Calculated properties

Crystal; System; Method; Remark; Result
a-InGaZnO (In:Ga:Zn = 3:1:2); "In atom (neighbours O at 2.08, 2.09, 2.18, 2.39 and 2.53 Å; nearest metal Zn at 3.24 Å; 1.98 Å from the defect) with the most spin in its sphere at an O vacancy (charge +1; the missing O was bonded to 3 In; nearest metals In at 2.0 Å, In at 2.0 Å, In at 2.2 Å, Ga at 3.5 Å and Zn at 3.7 Å)"; DFT-r2SCAN; "a learned potential made the glass; this form is never the stable one in HSE06"; "atomic s spin population ρ_s in the PAW sphere 0.059 electrons; α minus β p-electron population in the atom's PAW sphere 0.051 electrons; d spin density integrated over the atom's PAW sphere 0.006 electrons"
a-InGaZnO (In:Ga:Zn = 1:3:2); "H atom (neighbours Ga at 1.60 Å (which has 3 O), Zn at 1.85 Å (3 O); nearest O at 2.64 and 2.65 Å) at an O vacancy holding two H (charge +1; as one H on metal and a hydroxyl; the missing O was bonded to 2 Ga and 2 Zn; nearest metals Zn at 1.7 Å, Ga at 1.9 Å, Ga at 2.3 Å, Zn at 2.5 Å and Ga at 3.4 Å)"; HSE06 on r²SCAN geometries; "a learned potential made the glass; it may ionize in a larger cell; this form is never the stable one in HSE06"; atomic s spin population ρ_s in the PAW sphere 0.010 electrons
a-InGaZnO (In:Ga:Zn = 1:2:1); "In atom (neighbours O at 2.13, 2.13, 2.21, 2.21, 2.27 and 2.32 Å; nearest metal Ga at 3.04 Å; 3.41 Å from the defect) at an O vacancy (charge +1; the missing O was bonded to 1 In, 1 Ga and 1 Zn; nearest metals Ga at 1.9 Å, Zn at 2.0 Å, In at 2.6 Å, In at 3.1 Å and Ga at 3.4 Å)"; DFT-r2SCAN; "a learned potential made the glass; this form is never the stable one in HSE06"; "atomic s spin population ρ_s in the PAW sphere 0.002 electrons; α minus β p-electron population in the atom's PAW sphere -0.001 electrons; d spin density integrated over the atom's PAW sphere 0.000 electrons"
a-InGaZnO (In:Ga:Zn = 1:4:1); "In atom (neighbours O at 2.07, 2.12, 2.14, 2.14 and 2.14 Å; nearest metal Ga at 3.29 Å; 4.64 Å from the defect) at an O vacancy (charge +1; the missing O was bonded to 3 Ga; nearest metals Ga at 1.6 Å, Ga at 1.8 Å, Ga at 2.4 Å, Ga at 3.6 Å and Ga at 3.7 Å)"; HSE06 on r²SCAN geometries; "a learned potential made the glass; this form is never the stable one in HSE06"; "atomic s spin population ρ_s in the PAW sphere 0.002 electrons; α minus β p-electron population in the atom's PAW sphere 0.002 electrons; d spin density integrated over the atom's PAW sphere 0.001 electrons"